formula & symmetry & case & theory & remark & result \\
\hline
trigonal Ga$_{3}$B$_{3}$As$_{4}$Bi$_{2}$ & P3m1, No. 156 & under uniaxial strain of +4.5% in the [11-20] direction, other dimensions fixed & r²SCAN & doubtful: the result may have an error that comes from the set-up or the analysis & maximum first-shell Ga–neighbour separation r$_{max}$ 2.468 Å \\
monoclinic Sr$_{2}$GaP$_{2}$O$_{8}$F$_{2}$ & P2$_{1}$/c, No. 14 & +0.75% (001) biaxial strain & r²SCAN & - & maximum first-shell Ga–neighbour separation r$_{max}$ 1.976 Å; out-of-plane strain ε$_{⊥}$ for the (001) orientation -0.623 % \\
orthorhombic CuAgGa$_{4}$As$_{2}$Te$_{4}$ & C222, No. 21 & at 8 gigapascals & HSE & - & maximum first-shell Ga–neighbour separation r$_{max}$ 2.555 Å; volume strain ε$_{V}$ -10.62 % \\
RuGa2 & Fddd & +0.5% biaxial strain in the (001) plane & HSE & - & maximum first-shell Ga–neighbour separation r$_{max}$ 2.799 Å; out-of-plane strain ε$_{⊥}$ for the (001) orientation -0.304 % \\
monoclinic GaAl$_{7}$P$_{2}$As$_{6}$ & Pm, No. 6 & +2% (100) biaxial strain & HSE & - & maximum first-shell Ga–neighbour separation r$_{max}$ 2.501 Å; out-of-plane strain ε$_{⊥}$ for the (100) orientation -1.500 % \\
triclinic InGa$_{3}$Al$_{2}$As$_{2}$Sb$_{4}$ & P1, No. 1 & +1% uniaxial strain parallel to [010] & HSE & - & maximum first-shell Ga–neighbour separation r$_{max}$ 2.694 Å; average transverse strain -0.231 % \\